DFT results

compound  system  functional  isotropic ¹³C hyperfine coupling a [MHz]  axial ¹³C hyperfine coupling b (A∥ = a + 2b) [MHz]  net spin on the atom (in its Voronoi cell) [electrons]
4H-SiC  Si vacancy, 4H polytype, charge -1, spin 3/2, on the hexagonal site of Si, about C3v symmetry, nucleus: C with 4 Si at 1.88 to 1.91 Å, 2.96 Å from the atom with the most spin, mean of 6 alike  PBEsol on HSE06 geometries  3.99  1.49  0.041